Simulation summary

crystal  space group  system  functional  remark  vacancy-induced change in total magnetic moment [μB]
Sn₄TiGe₃O₁₂  R-3  neutral Ti vacancy (VTi)  DFT-r2SCAN  -  0.00
Al₂FeLi₃O₆  C2/m  neutral O vacancy (VO)  r²SCAN+U  -  2
Ti4NbOs  C2/m  neutral Nb vacancy  DFT-r2SCAN  -  6.2
MoW₂S₆  Cmcm  neutral S vacancy (VS)  r²SCAN+D4  -  0.00
PtCoFe  Imm2  neutral Fe vacancy (VFe)  DFT-r2SCAN  -  -2.97
trirutile-type nickel tantalate  -  neutral O vacancy (VO)  r²SCAN+U  -  0.00
SnCdSe₂  Cmc2₁  neutral Cd vacancy (VCd)  DFT-r2SCAN  -  0.00
RuNiSb₆  Pn-3  neutral Ni vacancy (VNi)  DFT-r2SCAN  -  0.00
strontium nickelate  C2/m  neutral O vacancy (VO)  r²SCAN+U  -  2
WCu₃KS₄  P2₁  neutral Cu vacancy (VCu)  DFT-r2SCAN  -  0.59
AlHf₃N  Cmcm  neutral N vacancy (VN)  DFT-r2SCAN  -  0.00
CaSiN2  I-42d  neutral N vacancy  DFT-r2SCAN  -  1
Be₂ZnN₂  R-3m  neutral N vacancy (VN)  DFT-r2SCAN  -  0.00
rutile TiO2  P42/mnm  neutral O vacancy  DFT-r2SCAN  -  1.28
Zn₁₅Li₁₇N₁₆  Cmm2  neutral N vacancy (VN)  DFT-r2SCAN  -  0.00
AlScDy₂O₆  P2₁/c  neutral O vacancy (VO)  DFT-r2SCAN  4f moments left out  0.00